DFT-r2SCAN gives Ba2Cu2KRb3 (P-3m1) a mass density of 2.48 g/cm^3, an E$_{hull}$ (compound itself excluded from the hull) of 25 meV per atom, a cohesive energy per atom of 1.86 eV atom⁻¹ and a total DOS at the Fermi energy of 0.74 per eV per atom.
r²SCAN+rVV10 predicts that AgAlBeMgTe$_{4}$ (I-4) has a mass density of 4.90 g/cm^3, an E$_{hull}$ (compound itself excluded from the hull) of 16 meV per atom and a cohesive energy per atom of 3.38 eV atom⁻¹.
r²SCAN+U gives KMo$_{2}$NaO$_{4}$ (C2/m) a mass density of 5.12 g/cm^3 and an E$_{hull}$ (compound itself excluded from the hull) of 30 meV per atom.
DFT-r2SCAN gives NaAsP2S6 (P21) a mass density of 2.48 g/cm^3 and a cohesive energy per atom of 3.31 eV atom⁻¹.
r²SCAN+U gives Cs$_{4}$Cu$_{6}$O$_{5}$ (P31m) a mass density of 4.63 g/cm^3 and an E$_{hull}$ (compound itself excluded from the hull) of 9 meV per atom.
DFT-r2SCAN gives HfOTi (Cmmm) a mass density of 9.72 g/cm^3, a cohesive energy per atom of 6.48 eV atom⁻¹ and a total DOS at the Fermi energy of 0.538 per eV per atom.
r²SCAN+rVV10 gives ClMoS (F-43m) a mass density of 4.76 g/cm^3, an E$_{hull}$ (compound itself excluded from the hull) of -40 meV per atom and a cohesive energy per atom of 4.60 eV atom⁻¹.
DFT-PBEsol predicts that La2Zn3Ga5 (P-4m2) has a mass density of 7.17 g/cm^3, an E$_{hull}$ (compound itself excluded from the hull) of -3 meV per atom and a total DOS at the Fermi energy of 0.24 per eV per atom.
r²SCAN+U+rVV10 gives TlMnBr3 (Cmcm) a mass density of 5.87 g/cm^3 and an E$_{hull}$ (compound itself excluded from the hull) of 12 meV per atom. As measured, TlMnBr3 (NH4CdCl3 type, Pnma) has a density of 5.73 g/cm³ (298 K, pycnometry).
vdW-DF-cx predicts that Mo$_{2}$NOs$_{2}$ (P6$_{3}$/mmc) has a mass density of 15.39 g/cm^3, an E$_{hull}$ (compound itself excluded from the hull) of -22 meV per atom and a total DOS at the Fermi energy of 0.56 per eV per atom.
DFT-r2SCAN gives Pd$_{5}$Te$_{2}$ (C2/m) a mass density of 10.67 g/cm^3, an E$_{hull}$ (compound itself excluded from the hull) of 32 meV per atom, a cohesive energy per atom of 3.85 eV atom⁻¹ and a total DOS at the Fermi energy of 0.53 per eV per atom.
r²SCAN+U gives Bi2FeCrO6 (R3) a mass density of 8.42 g/cm^3 and an E$_{hull}$ (compound itself excluded from the hull) of 20 meV per atom.
DFT-r2SCAN gives AuRa (Pm-3m) a mass density of 10.18 g/cm^3, a cohesive energy per atom of 3.10 eV atom⁻¹ and a total DOS at the Fermi energy of 0.88 per eV per atom.
r²SCAN+U gives CoO$_{4}$V (P2/c) a mass density of 5.33 g/cm^3 and an E$_{hull}$ (compound itself excluded from the hull) of 73 meV per atom.
DFT-r2SCAN predicts that MgN$_{4}$ScZr$_{2}$ (I-4m2) has a mass density of 5.55 g/cm^3, an E$_{hull}$ (compound itself excluded from the hull) of 5 meV per atom, a cohesive energy per atom of 6.39 eV atom⁻¹ and a total DOS at the Fermi energy of 0.16 per eV per atom.
DFT-r2SCAN gives LaO$_{19}$Ta$_{7}$ (Amm2) a mass density of 8.29 g/cm^3, an E$_{hull}$ (compound itself excluded from the hull) of 55 meV per atom and a cohesive energy per atom of 7.37 eV atom⁻¹.
DFT-r2SCAN predicts that CaLiMgPTe (P3m1) has a mass density of 3.23 g/cm^3, an E$_{hull}$ (compound itself excluded from the hull) of 46 meV per atom and a cohesive energy per atom of 3.48 eV atom⁻¹.
DFT-r2SCAN predicts that LiMgPtSn (F-43m) has a mass density of 8.59 g/cm^3, a cohesive energy per atom of 3.77 eV atom⁻¹ and a total DOS at the Fermi energy of 0.259 per eV per atom.
r²SCAN+D4 predicts that BBrC$_{20}$F$_{14}$ (P-1) has a mass density of 2.16 g/cm^3 and an E$_{hull}$ (compound itself excluded from the hull) of 419 meV per atom.
r²SCAN+rVV10 predicts that AsP$_{3}$Pb$_{4}$ (R-3) has a mass density of 6.48 g/cm^3, an E$_{hull}$ (compound itself excluded from the hull) of 29 meV per atom and a cohesive energy per atom of 3.30 eV atom⁻¹.
r²SCAN+rVV10 predicts that BaI$_{2}$O$_{6}$ (Cc) has a mass density of 5.03 g/cm^3, an E$_{hull}$ (compound itself excluded from the hull) of 27 meV per atom and a cohesive energy per atom of 3.64 eV atom⁻¹. In experiments on BaI2O6 (C2/c), the density is 5.23 g/cm³ (293 K).
r²SCAN+rVV10 predicts that S$_{2}$Ta$_{3}$ (Aem2) has a mass density of 11.13 g/cm^3, an E$_{hull}$ (compound itself excluded from the hull) of -38 meV per atom, a cohesive energy per atom of 7.13 eV atom⁻¹ and a total DOS at the Fermi energy of 0.07 per eV per atom.
DFT-r2SCAN gives LaO$_{7}$Sn$_{2}$Y (Imma) a mass density of 6.50 g/cm^3, an E$_{hull}$ (compound itself excluded from the hull) of 5 meV per atom and a cohesive energy per atom of 5.96 eV atom⁻¹.
r²SCAN+rVV10 gives Cl$_{2}$Hg$_{2}$In$_{4}$O$_{2}$S$_{4}$Se (Pm) a mass density of 5.51 g/cm^3, an E$_{hull}$ (compound itself excluded from the hull) of 49 meV per atom and a cohesive energy per atom of 3.34 eV atom⁻¹.